Simulation summary

Calculations on IrPdSr4 in C2/c with r2SCAN+SOC (remark: doubtful: it includes the strain energy of another functional's geometry) yield a ΔHf of -0.3 eV/atom.